Simulation summary

1. Ge9Si (Cm), neutral Ge vacancy (site 2 of 9), 30-atom cell: PBE+D3 calculated gap between the highest occupied and lowest unoccupied levels 0.000 eV
2. InGaAlN₃ (P3m1), C_N (next to 1 Al and 3 Ga), 5.56% C substitution: hybrid DFT (HSE06) calculated gap between the highest occupied and lowest unoccupied levels 0.000 eV
3. ordered Ge₀.₂₅Si₀.₇₅ (Cm), Ga_Si (site 6 of 9), on 1 of 18 sublattice sites: DFT-PBEsol calculated gap between the highest occupied and lowest unoccupied levels 0.000 eV
4. cubic Mg₂Ge, As_Ge, on 1 of 8 sublattice sites: TPSS calculated gap between the highest occupied and lowest unoccupied levels 0.000 eV
5. In₇As₂Sb₅ (R3m): DFT (r2SCAN) calculated gap between the highest occupied and lowest unoccupied levels 0.000 eV
6. ordered SnS₀.₅Se₁.₅ (P3m1), P_S, on 1 of 4 sublattice sites: DFT (LDA) calculated gap between the highest occupied and lowest unoccupied levels 0.000 eV
7. monoclinic NaOH, F_O, doped with 25% fluorine and biaxially strained by +0.75% in the (010) plane: HSE06@PBE calculated gap between the highest occupied and lowest unoccupied levels 2.359 eV, M_tot per cell 1 μB, highest spin moment of any atom 0.181 μB
8. ordered Ge₀.₇₅Si₀.₂₅ (P3m1), In_Ge (site 2 of 6), on 1 of 24 sublattice sites: GFN1-xTB (tight binding) calculated gap between the highest occupied and lowest unoccupied levels 0.000 eV